Computed values

transition-state theory on HSE06-D3(BJ)//r²SCAN+rVV10 gives the reaction MoCl5 → MoCl4* + Cl* at a full inhibitor layer of acetylacetone (enol) (bound by Hacac + OH* → C5H7O2* + H2O; 3.1 per nm²) on amorphous Ta2O5 with 4.7 OH per nm² (1.27 nm² cell, gas at 10 Pa) (remark: not checked against measurements; a product has no bond to the surface, and might desorb; a surface atom is drawn up, over an unknown barrier; from a constrained structure, not a true saddle; one patch of a glass that a learned potential made; other bonds change too; the product can fall back, so it assumes a further step that takes 1 s; the slab has a lower form; with estimated vibrations) a log10 of the site-normalized net reaction rate in s⁻¹ at 550 °C, with competing channels neglected of 2.5. transition-state theory on optB88-vdW//r²SCAN+rVV10 gives the reaction BuPO3H2* → BuPO3H2 at a full inhibitor layer of butylphosphonic acid (bound by BuPO3H2 + OH* → PC4H10O3* + H2O; 3.4 per nm²) on amorphous MoO3, OH coverage 4.1 nm⁻² (native MoOx model) (slab cell with a surface area of 1.46 nm²) (remark: r2SCAN+rVV10 missed its lab check on layers' densities and losses; from a constrained structure, not a true saddle; one patch of a glass that a learned potential made; with estimated vibrations) a log10 of the site-normalized net reaction rate in s⁻¹ at 150 °C, with competing channels neglected of -7.8, a log10 of the site-normalized net reaction rate in s⁻¹ at 250 °C, with competing channels neglected of -2.3, a log10 of the site-normalized net reaction rate in s⁻¹ at 350 °C, with competing channels neglected of 1.4 and a log10 of the site-normalized net reaction rate in s⁻¹ at 450 °C, with competing channels neglected of 3.7. transition-state theory on optB88-vdW//r²SCAN+rVV10 predicts that (cyclopentadienyl)tris(dimethylamido)hafnium adsorbed on a full inhibitor layer of (dimethylamino)dimethyl(octyl)silane (bound by SiMe2(nOct)(NMe2) → SiC11H26N* + CH3*; 1.3 per nm²) on bare (110) face of tungsten (slab cell with a surface area of 1.48 nm²) (remark: not checked against measurements; with estimated vibrations) has an Arrhenius desorption activation energy of the intact molecule at 250 °C of 1.10 eV, a log10 of the rate coefficient for molecular desorption in s⁻¹ at 150 °C of 6.0, a log10 of the rate coefficient for molecular desorption in s⁻¹ at 250 °C of 8.5 and a log10 of the rate coefficient for molecular desorption in s⁻¹ at 350 °C of 10.2. transition-state theory on HSE06-D3(BJ)//r²SCAN+rVV10 predicts that H2 adsorbed on amorphous HfO2 with 6.7 OH per nm², carrying the product of O-H* + Mo(NtBu)2(NMe2)2 → O-Mo(NtBu)2(NMe2)* + HNMe2 (2.39 nm² cell, gas at 10 Pa) (remark: not checked against measurements; one patch of a glass that a learned potential made; the reference surface relaxed to a lower form) has a log₁₀ of the equilibrium fractional surface coverage of the undissociated molecule at 250 °C, reactions excluded of -7.4. transition-state theory on rev-vdW-DF2//r²SCAN+rVV10 gives MoO2Cl2 adsorbed on a full inhibitor layer of butanoic acid (bound by nPrCOOH → C4H7O2* + ½ H2; 5.6 per nm²) on clean TiN (100) facet (surface cell area 1.78 nm², p = 10 Pa) (remark: not checked against measurements; the adsorbed precursor is ionized, so this holds only at about one per cell; with estimated vibrations) a log₁₀ of the equilibrium fractional surface coverage of the undissociated molecule at 400 °C, reactions excluded of -8.9. transition-state theory on HSE06-D3(BJ)//r²SCAN+rVV10 predicts that the reaction O-H* + Ru(tmm)(CO)3 → O-Ru(CO)3(tmm·H)* (Ru(tmm)(CO)3 = tricarbonyl(trimethylenemethane)ruthenium) at a full inhibitor layer of phenylphosphonic acid (bound by PhPO3H2 + OH* → PC6H6O3* + H2O; 3.4 per nm²) on amorphous SiO2 with 4.1 OH/nm² (surface cell area 1.45 nm², p = 10 Pa) (remark: not checked against measurements; a surface atom is drawn up, over an unknown barrier; from a constrained structure, not a true saddle; one patch of a glass that a learned potential made; the final products' energy is unknown; the slab has a lower form; with estimated vibrations) has a log10 of the site-normalized net reaction rate in s⁻¹ at 150 °C, with competing channels neglected of -54.5, a log10 of the site-normalized net reaction rate in s⁻¹ at 250 °C, with competing channels neglected of -44.4 and a log10 of the site-normalized net reaction rate in s⁻¹ at 350 °C, with competing channels neglected of -37.5. transition-state theory on rev-vdW-DF2//r²SCAN+rVV10 gives the reaction C5H14NSi* → CH2* + C4H12NSi* at a full inhibitor layer of (dimethylamino)trimethylsilane (bound by SiMe3(NMe2) → SiC5H14N* + ½ H2; 1.9 per nm²) on bare (0001) face of ruthenium (slab cell with a surface area of 1.57 nm²) (remark: r2SCAN+rVV10 missed its lab check on layers' densities and losses; a lower path may exist; faster ways of decomposing weren't searched; the product can fall back, so it assumes a further step that takes 1 s; the products may lie far above their lowest places; with estimated vibrations) a log10 of the site-normalized net reaction rate in s⁻¹ at 150 °C, with competing channels neglected of 2.5, a log10 of the site-normalized net reaction rate in s⁻¹ at 250 °C, with competing channels neglected of 1.9, a log10 of the site-normalized net reaction rate in s⁻¹ at 350 °C, with competing channels neglected of 1.5 and a log10 of the site-normalized net reaction rate in s⁻¹ at 450 °C, with competing channels neglected of 1.2. transition-state theory on r²SCAN+rVV10 gives the reaction MoO2Cl2 → MoOCl2* + O* at a full inhibitor layer of butylphosphonic acid (bound by BuPO3H2 → PC4H10O3* + ½ H2; 5.4 per nm²) on bare (0001) face of cobalt (surface cell area 1.47 nm², p = 10 Pa) (remark: not checked against measurements; a higher saddle may lie on the way; an unconfirmed saddle; the inhibitors move aside, over an unknown barrier; the top may be a constrained point on the way into the layer; with estimated vibrations) an Arrhenius Ea of the reaction from the adsorbed state at 400 °C of 2.73 eV, a log10 of the forward prefactor in s⁻¹ at 400 °C, with the adsorbed state as the initial state of 12.4, a log10 of the rate constant from the adsorbed state in s⁻¹ at 400 °C of -8.0, a base-10 logarithm of the reverse rate coefficient in s⁻¹ at 400 °C of 0.1 and a log10 of the one-way (forward) rate per site in s⁻¹ at 400 °C, with no reverse reaction of -18.3. transition-state theory on HSE06-D3(BJ)//r²SCAN+rVV10 gives H2 adsorbed on amorphous WO3 with 4.1 OH per nm² (a model of tungsten's native oxide), carrying the product of O-H* + Ru(cymene)(chd) → O-Ru(chd)(cymene·H)* (slab cell with a surface area of 1.46 nm²) (remark: not checked against measurements; one patch of a glass that a learned potential made) a log10 of the rate coefficient for molecular desorption in s⁻¹ at 150 °C of 12.1, a log10 of the rate coefficient for molecular desorption in s⁻¹ at 250 °C of 12.1, a log10 of the rate coefficient for molecular desorption in s⁻¹ at 350 °C of 12.1 and a log10 of the rate coefficient for molecular desorption in s⁻¹ at 450 °C of 12.0. transition-state theory on r²SCAN+rVV10 gives MoCl5 adsorbed on a full inhibitor layer of butanethiol (bound by BuSH → C4H9S* + ½ H2; 5.6 per nm²), less one molecule per cell, on bare (110) face of copper (surface cell area 1.08 nm², p = 10 Pa) (remark: not checked against measurements; it binds more strongly between the inhibitors; the adsorbed precursor is ionized, so this holds only at about one per cell; with estimated vibrations) a log₁₀ of the equilibrium fractional surface coverage of the undissociated molecule at 400 °C, reactions excluded of -1.7. r²SCAN+rVV10 predicts that the reaction N-H* + Ru(EtCp)2 → N-Ru(EtCp)* + EtCpH (Ru(EtCp)2 = bis(ethylcyclopentadienyl)ruthenium) at a full inhibitor layer of (3-aminopropyl)triethoxysilane (bound by APTES → SiC9H22NO3* + H*; 1.7 per nm²), less one molecule per cell, on amorphous Si3N4 with surface densities of 4.3 NH2 and 4.3 NH per nm² (slab cell with a surface area of 1.16 nm²) (remark: an unconfirmed saddle; one patch of a glass that a learned potential made; the slab has a lower form) has a reacting H-C distance at the transition state of 1.29 Å, a reacting Ru-N distance at the transition state of 2.14 Å, a reacting N-H distance at the transition state of 1.41 Å, a shortest reacting Ru–C distance at the TS (of 5) of 2.16 Å and a longest of 5 reacting Ru–C distances in the TS geometry of 2.98 Å. transition-state theory on optB88-vdW//r²SCAN+rVV10 predicts that the reaction MoF6 → MoF6* (between the inhibitors) at a full inhibitor layer of trimethoxy(propyl)silane (bound by Si(nPr)(OMe)3 → SiC5H13O2* + CH2O* + ½ H2; 2.0 per nm²) on bare Mo(110) (1.54 nm² cell, gas at 10 Pa) (remark: not checked against measurements; from a constrained structure, not a true saddle; the adsorbed precursor is ionized, so this holds only at about one per cell; the top may be a constrained point on the way into the layer; with estimated vibrations) has an Arrhenius Ea of the reaction from the adsorbed state at 400 °C of 0.36 eV and a log10 of the rate constant from the adsorbed state in s⁻¹ at 400 °C of 9.5. transition-state theory on rev-vdW-DF2//r²SCAN+rVV10 gives the reaction Si-H* + RuO4 → Si-(RuO4·H)* on NH2- and H-passivated Si(100)-(2×1) with one of each on every dimer and the NH2 groups lined up on a single side of the row (surface cell area 1.18 nm², p = 10 Pa) (remark: this method missed its lab check on sticking probabilities; a lower path may exist; a lower, reacted state exists) a base-10 logarithm of the reverse rate coefficient in s⁻¹ at 250 °C of -15.2 and a log10 of the probability of reaction per gas-surface collision at 250 °C of 0.0. transition-state theory on HSE06-D3(BJ)//r²SCAN+rVV10 gives the reaction O-H* + Ru(EtCp)2 → O-Ru(EtCp)* + EtCpH (Ru(EtCp)2 = bis(ethylcyclopentadienyl)ruthenium) at a full inhibitor layer of (dimethylamino)trimethylsilane (bound by SiMe3(NMe2) + H* → SiC3H9* + C2H7N; 2.5 per nm²) on amorphous Si2N2O substrate exposing 1.7 NH2, 3.4 OH and 3.4 NH sites per square nanometer (surface cell area 1.18 nm², p = 10 Pa) (remark: not checked against measurements; from a constrained structure, not a true saddle; its edge-sharing tetrahedra may be unusually reactive; one patch of a glass that a learned potential made; the slab has a lower form; with estimated vibrations) a log10 of the rate constant from the adsorbed state in s⁻¹ at 250 °C of -35.7.